DFT results

compound  symmetry  method  surface energy [J/m²]
In₂AgAsTe₂(001) surface  I4̄m2  r²SCAN+rVV10  0.32